Computed values

According to ωB97M-V//r2SCAN+rVV10, the reaction Ni* + TMEDA(g) → Ni(TMEDA)* (TMEDA = tetramethylethylenediamine) at the added Ni atom (originally bonded to 4 Cl) on NiCl2(10-14) with one added NiCl2 unit (1.44 nm² cell) (remark: not checked against measurements) has a ligand-uptake reaction energy of -2.59 eV.
At the rev-vdW-DF2 level, dissociation of adsorbed Mo(cyclo[CCHCHCHCH])(CH₂CHCH₂)(CO)₂ into Mo(CH₂CHCH₂)(CO)₂* and cyclo[CCHCHCHCH]* on Mo(110) (remark: this method missed its lab check) shows an activation energy from the adsorbed reactant of 0.41 eV.
According to transition-state theory with Eckart tunneling on PW6B95-D3(BJ)//ωB97X-D3(BJ), the gas-phase abstraction Cu(acac)2 + CH3 → Cu(CH3C(O)CHC(CH2)O)(acac) + CH4 (acac: acetylacetonate) (remark: not checked against measurements) has a log10(k_∞/cm³ molecule⁻¹ s⁻¹) at 100 °C of -16.0, a log10(k_∞/cm³ molecule⁻¹ s⁻¹) at 200 °C of -15.4, a log10(k_∞/cm³ molecule⁻¹ s⁻¹) at 300 °C of -14.9 and a log10(k_∞/cm³ molecule⁻¹ s⁻¹) at 400 °C of -14.5.
At the transition-state theory on rev-vdW-DF2//r2SCAN+rVV10 level, the reaction O-H* + O-InMe2* → (O)2InMe* + CH4 (later ligand exchange; following O-H* + InMe3 → O-InMe2* + CH4; the grafted In is bonded to one O of the surface) on amorphous SiO₂ with 4.1 OH groups per square nanometer (in-plane supercell area 1.45 nm²) (remark: r2SCAN+rVV10 missed its lab check on barriers; one patch of a glass that a learned potential made) shows a log10 of the rate constant in s⁻¹ at 100 °C of 0.9, a log10 of the rate constant in s⁻¹ at 200 °C of 3.4, a log10 of the rate constant in s⁻¹ at 300 °C of 4.9 and a log10 of the rate constant in s⁻¹ at 400 °C of 6.1.
At the HISS level, a sulfur atom occupying an oxygen lattice site (SO) in m-zirconia (O site with 3 Zr ligands, mean bond length 2.09 Å, net spin moment 0 μB when the charge is +6 and 1 μB when it is +5, metastable geometry at charge +5) (remark: it has rearranged away from the named sites; one charge is never the lowest (negative U); an unsure charge correction; from an extrapolated curve; such barriers missed their lab check, and real ones can be far lower) shows a classical electron trapping barrier from configuration-coordinate potential energy curves, defect charge +6 before capture of 0.14 eV.
At the r2SCAN + T-matrix and Boltzmann transport level, an iron atom occupying an indium lattice site (FeIn) in indium gallium zinc oxide (space group No. 160) (ordered model, q = 0, 5 unpaired e⁻, defect density 1e20 cm⁻³, orientational average) (remark: this method missed its lab check; leaves out scattering by the defect's spin or reorientation; the real, disordered material conducts heat much less well) shows a phononic thermal conductivity k_ph at 200 K of 40.1 W/(m K), a phononic thermal conductivity k_ph at 400 K of 16.6 W/(m K) and a phononic thermal conductivity k_ph at 600 K of 10.5 W/(m K).
At the DFT (r2SCAN) level, an O atom (neighbours Ga at 1.85 Å (which has 4 O), In at 2.09 Å (5 O), In at 2.17 Å (5 O); 2.74 Å from the defect) at an O vacancy holding one H (charge -1; as H on metal; the missing O was bonded to 2 In, 1 Ga and 1 Zn; nearest metals In at 1.5 Å, In at 1.8 Å, In at 2.6 Å, In at 2.8 Å and Ga at 3.4 Å) in non-crystalline In–Ga–Zn oxide with [In]:[Ga]:[Zn] = 2:3:1 (remark: not checked against measurements; a learned potential made the glass; metals trap two of the electrons, and in HSE06 such forms are almost never as stable as charge +1; without the cell's charged background, about 0.2 eV higher per unit of positive charge; with the core hole its sign may differ) shows an initial-state O 1s core-level shift (CLS) from the mean O binding energy in the defect-free film of 0.45 eV and an O 1s BE shift (initial state only, same atom, defective minus pristine) of 0.72 eV.
According to LC-ωPBE-D3(BJ)/SMD//B3LYP-D4, the aqueous reaction Si(OH)2(NH2)(NHSiH3) + H3PO4 → SiH3(NH2) + Si(OH)2(NH2)(OP(O)(OH)2) (undissociated molecules at 1 mol/L in pure water, no explicit solvent) (remark: checked against only a few measurements) has a Gibbs free energy of reaction at 25 °C of -45.0 kJ/mol.